Simulation summary

Compound	Symmetry	Method	Remark	ΔE_f [eV/atom]	observed
Sn3HfS6Se2	No. 12	r2SCAN+SOC	doubtful: it includes the strain energy of another functional's geometry	-0.75	-
Li2BaMg2Si2	R-3m	GGA-PBEsol	-	-0.33	-
Si3Ge5	No. 160	PET-MAD-S 1.6 (machine-learned potential)	-	0.01	-
AlAg2Lu3	No. 164	GGA-PBEsol	-	-0.34	-
GaZn2Sc3	No. 164	AM05	-	-0.48	-
D019 Ir3W	-	LDA	doubtful: it includes the strain energy of another functional's geometry	-0.37	-
Cd5SSe4	No. 82	SCAN+rVV10	doubtful: it includes the strain energy of another functional's geometry	-0.69	-
Ti2Au	I4/mmm	RPA@r2SCAN	-	-0.36	-
PbSnSTe	P2/m	LDA	-	-0.40	-
Zn3HgSTe3	No. 160	PET-OMAD-S+D3(BJ) (machine-learned potential)	-	-0.30	-
bismuth(III) phosphate (BiPO4)	No. 63	r²SCAN	-	-2.09	BiPO4 (monoclinic, P21/c): formation enthalpy = -1173 kJ/mol, or -2.026 eV/atom
Au2YMg	No. 194	HSE	doubtful: it includes the strain energy of another functional's geometry	-0.80	-